Co5Ni2Si2Ge2 (P3m1), +2% uniaxial strain along [11-20] / MACE-MPA-0 (machine-learned potential) / E_strain: 2.455 meV/atom / tension-positive uniaxial stress: 3.391 GPa
SiGe3 (P3m1), +3% biaxial strain in the (0001) plane, other dimensions held / Tersoff (force field) / E_strain: 23.83 meV/atom / average of the two in-plane principal stresses (tension taken as positive): 5.429 GPa
VAu2 (Cmcm), +2.4% biaxial strain in the (010) plane / MACE-MPA-0 (machine-learned potential) (remark: doubtful) / E_strain: 15.48 meV/atom / average of the two in-plane principal stresses (tension taken as positive): 5.835 GPa
ordered Cd0.5Zn0.5Se0.875Te0.125 (Pmm2), +4.5% shear strain between [001] and [100] / PET-OMat-S (machine-learned potential) / E_strain: 4.557 meV/atom / σ_shear: 1.190 GPa
NiAuSn8 (C222), -1% biaxial strain in the (001) plane / PET-OMat-S (machine-learned potential) / E_strain: 1.429 meV/atom / average of the two in-plane principal stresses (tension taken as positive): -0.926 GPa
ScIn3AlN5 (Imm2), +2% biaxial strain in the (001) plane / MACE-MPA-0 (machine-learned potential) / E_strain: 4.233 meV/atom / average of the two in-plane principal stresses (tension taken as positive): 2.257 GPa
MoRu3 intermetallic (Pmm2), +1% uniaxial strain along [010] / PET-OMat-S (machine-learned potential) / E_strain: 1.724 meV/atom / tension-positive uniaxial stress: 3.882 GPa
BaSrAgBi (F-43m), +1% biaxial strain in the (111) plane / PBEsol / E_strain: 1.154 meV/atom / average of the two in-plane principal stresses (tension taken as positive): 0.609 GPa
CoPtNi2Si5 (cobalt platinum nickel silicide) (Imm2), +4.5% biaxial strain in the (001) plane, other dimensions held / PET-OMat-S (machine-learned potential) / E_strain: 51.63 meV/atom / average of the two in-plane principal stresses (tension taken as positive): 12.07 GPa
InCr4NiSe8 (indium chromium nickel selenide) (F-43m), +0.75% uniaxial strain along [001] / MACE-MPA-0 (machine-learned potential) / E_strain: 0.182 meV/atom / tension-positive uniaxial stress: 0.367 GPa
TiTaCo intermetallic (Fmmm), +4.5% biaxial strain in the (010) plane / PET-MAD-S 1.6 (machine-learned potential) / E_strain: 34.70 meV/atom / average of the two in-plane principal stresses (tension taken as positive): 8.246 GPa
SnGe4Si7 (P3m1), +1.5% biaxial strain in the (0001) plane / PET-OMat-S (machine-learned potential) / E_strain: 5.015 meV/atom / average of the two in-plane principal stresses (tension taken as positive): 2.310 GPa
Pb4STe3 (R-3m), +1.5% biaxial strain in the (0001) plane / r2SCAN / E_strain: 2.908 meV/atom / average of the two in-plane principal stresses (tension taken as positive): 0.953 GPa
VMo8 intermetallic (I4/mmm), +1.6% biaxial strain in the (001) plane / PET-OMat-S (machine-learned potential) / E_strain: 11.34 meV/atom / average of the two in-plane principal stresses (tension taken as positive): 7.151 GPa
Rb2KAs (rubidium potassium arsenide) (P6_3/mmc), -0.5% biaxial strain in the (0001) plane / MACE-MPA-0 (machine-learned potential) / E_strain: 0.240 meV/atom / average of the two in-plane principal stresses (tension taken as positive): -0.189 GPa
ordered CoGa0.8Al0.2 (P4/mmm), +1.5% uniaxial strain along [110] / PET-OMat-S (machine-learned potential) / E_strain: 1.533 meV/atom / tension-positive uniaxial stress: 2.831 GPa
SrAg2AuGa4 (I4/mmm), +3.6% uniaxial strain along [001], other dimensions held / r2SCAN (remark: doubtful) / E_strain: 6.640 meV/atom
trinickel silicide (Ni3Si) (Pm-3m), +2% biaxial strain in the (110) plane / MACE-MPA-0 (machine-learned potential) / E_strain: 10.08 meV/atom / average of the two in-plane principal stresses (tension taken as positive): 7.238 GPa
D019 trititanium aluminide, -0.5% biaxial strain in the (11-20) plane / r2SCAN+D3(BJ)-ATM / E_strain: 0.533 meV/atom / average of the two in-plane principal stresses (tension taken as positive): -1.116 GPa
SiSb4Te7 (P-3m1), +2.4% biaxial strain in the (0001) plane, other dimensions held / r2SCAN+rVV10 / E_strain: 10.77 meV/atom / average of the two in-plane principal stresses (tension taken as positive): 2.187 GPa
Cd2Al2Se3Te2 (P-3m1), +3% biaxial strain in the (0001) plane, other dimensions held / PET-MAD-S 1.6+D3(BJ) (machine-learned potential) / E_strain: 15.64 meV/atom / average of the two in-plane principal stresses (tension taken as positive): 2.921 GPa
Föppl-structure lithium peroxide, -4.5% biaxial strain in the (10-10) plane, other dimensions held / PBEsol / E_strain: 24.45 meV/atom / average of the two in-plane principal stresses (tension taken as positive): -11.17 GPa
Rb2SrSn2S4 (rubidium strontium tin sulfide) (C2/m), +2% biaxial strain in the (001) plane, other dimensions held / r2SCAN / E_strain: 4.198 meV/atom / average of the two in-plane principal stresses (tension taken as positive): 1.103 GPa
RuAl3 (P63/mmc), +2% biaxial strain in the (11-20) plane / MACE-MPA-0 (machine-learned potential) / E_strain: 9.179 meV/atom / average of the two in-plane principal stresses (tension taken as positive): 4.566 GPa